Computed values

HSE06+D3 run on SO₃I₂Cl [P1̄] finished: calculated electronic band gap = 1.38 eV
r²SCAN run on CoFe₂ReN₄ [I4̄2m] finished: calculated electronic band gap = 0.00 eV
HSE06 run on AgRhSe₂ [R3m] finished: calculated electronic band gap = 0.98 eV
HSEsol run on AgAlP2Se6 [C2] finished: calculated electronic band gap = 2.09 eV [lab value: AgAlP2Se6 (monoclinic): band gap 2.42 eV]
HSE06 run on LaPtSb [F-43m] finished: calculated electronic band gap = 0.78 eV
r²SCAN run on SrLa₂O₄ [R3̄m] finished: calculated electronic band gap = 4.18 eV
GW (G₀W₀@r²SCAN) run on Ac₃SnSe₃ [C2], start: r²SCAN finished: calculated electronic band gap = 0.58 eV
r²SCAN run on Lu3GaC [Pm-3m] finished: calculated electronic band gap = 0.00 eV